{"formula": "SiB₆S₄", "sg": "P-3m1", "xc": "r²SCAN", "total magnetic moment per atom [μB/atom]": 0.00}
{"formula": "GaSbF₈", "sg": "C2/m", "xc": "r²SCAN", "total magnetic moment per atom [μB/atom]": 0.00}
{"formula": "ZrGe₂N₄", "sg": "R-3m", "xc": "r²SCAN+rVV10", "total magnetic moment per atom [μB/atom]": 0.00}
{"formula": "YOBr", "sg": "Pmmn", "xc": "r²SCAN", "total magnetic moment per atom [μB/atom]": 0.00}
{"formula": "LiSi₁₁BO₂₄", "sg": "C2", "xc": "r²SCAN", "total magnetic moment per atom [μB/atom]": 0.00}
{"formula": "FrSbO₃", "sg": "R-3", "xc": "rev-vdW-DF2", "total magnetic moment per atom [μB/atom]": 0.00}
{"formula": "CsAsO₂", "sg": "Pbcm", "xc": "r²SCAN+rVV10", "total magnetic moment per atom [μB/atom]": 0.00}
{"formula": "BaCe2Rh6", "sg": "R-3m", "xc": "PBE", "total magnetic moment per atom [μB/atom]": 0.00}
{"formula": "Cs2Pt", "sg": "P63/mmc", "xc": "PBE", "total magnetic moment per atom [μB/atom]": 0.00}
{"formula": "LaPt₄B₄", "sg": "P4₂/n", "xc": "r²SCAN", "total magnetic moment per atom [μB/atom]": 0.00}
{"formula": "ZnS₃", "sg": "P-42₁m", "xc": "r²SCAN", "total magnetic moment per atom [μB/atom]": 0.00}
{"formula": "Cu₃CdZnIn", "sg": "R3m", "xc": "r²SCAN", "total magnetic moment per atom [μB/atom]": 0.00}